First-principles data

When BaCO3 (Pnma) is measured, a = 5.31 Å (oP20, on the paper's own axes). With PBE+D3, we obtain for aragonite-type barium carbonate an a-axis length of 6.433 Å, a lattice constant b of 5.334 Å and a unit-cell parameter c of 8.922 Å.